Computed values

Task: estimate the DFT (LDA) result for a neutral Co-on-Si antisite defect (Co<sub>Si</sub>) (site 2 of 3) in Ca<sub>2</sub>CoPt<sub>3</sub>Si<sub>4</sub> (No. 115) (30-atom cell, chemical potentials of the pure elements) (remark: doubtful: it includes the strain energy of another functional's geometry).
Answer: defect formation energy 1.63 eV

Q: What does DFT-r2SCAN give for the (100) surface of TaNbIn (I4mm) (3.5 Å film)?
A: The density of states within about 0.2 eV of the Fermi level is 1.393 states/eV per atom.

Task: estimate the HSE12s result for a (001) film of Sc3GeS2 (about 11 Å thick ({110} on the underlying cubic axes), with Y for the outermost Sc).
Answer: density of states within about 0.2 eV of the Fermi level 0.375 states/eV per atom

Q: What does DFT-r2SCAN give for a neutral vanadium vacancy defect (Va<sub>V</sub>) (site 4 of 5) in V<sub>11</sub>Fe (No. 12) (24 atoms per supercell)?
A: The density of states within about 0.4 eV of the Fermi level is 1.340 states/eV per atom.

Task: estimate the HSE03+SOC result for a two-dimensional (2D) nanosheet of WReSSe<sub>3</sub> (No. 31) (1L).
Answer: calculated band gap 0.00 eV

Q: What does DFT-HSE06 give for Sr2MgH6 (P-3m1)?
A: The onset of strong absorption (10 per μm) is 4.636 eV, the reflectance at 589 nm is 12.06 %, the refractive index at 589 nm is 2.064, the extinction coefficient at 589 nm is 0.000, the refractive index at 193 nm is 2.361 and the extinction coefficient at 193 nm is 1.553.

Q: What does DFT-PBEsol give for a neutral Mg vacancy defect (Vac<sub>Mg</sub>) (site 1 of 2) in Mg<sub>3</sub>Pb<sub>4</sub>Se<sub>7</sub> (No. 12) (42 atoms per supercell)?
A: The calculated widest gap near the Fermi level is 0.696 eV and the calculated gap between filled and empty levels is 0.000 eV.

Task: estimate the HSEsol result for the (1 1 0) facet of Ge<sub>2</sub>SbTe<sub>4</sub> (No. 12) (7.8 Å thick layer).
Answer: work function 4.95 eV

Q: What does HISS give for TmH3 (P63/mmc)?
A: The density of states within about 0.4 eV of the Fermi level is 0.008 states/eV per atom and the largest spin moment on one atom is 1.953 μB.

Task: estimate the DFT-r2SCAN result for KSnH (No. 40).
Answer: calculated band gap 0.63 eV

Task: estimate the PET-MAD-S 1.6 (machine-learned potential) result for BaAsF (No. 63).
Answer: volume 23.9 Å³ per atom

Task: estimate the PET-OMat-S+D3(BJ) (machine-learned potential) result for a substitutional Cs impurity at the Ba site (Cs<sub>Ba</sub>) in K<sub>2</sub>BaBiH (No. 10) (site fraction 1/6).
Answer: substitution energy 0.94 eV

Q: What does DFT-r2SCAN give for Ta substituting for Hf in HfNiAuAl (P-3m1) (1 in 8)?
A: The density of states within about 0.4 eV of the Fermi level is 0.422 states/eV per atom.

Task: estimate the DFT-HSE06 result for TaNb<sub>3</sub>Ru (No. 8).
Answer: density of states within about 0.4 eV of the Fermi level 0.549 states/eV per atom

Task: estimate the DFT-r2SCAN result for Cu substituting for Co in V6RuCo (Pm-3) (1 in 4).
Answer: substitution energy 0.64 eV

Task: estimate the DFT-PBEsol result for the (10-10) facet of Au<sub>3</sub>Cu<sub>2</sub>Zn<sub>3</sub> (No. 189) (12.1 Å thick layer).
Answer: work function 4.59 eV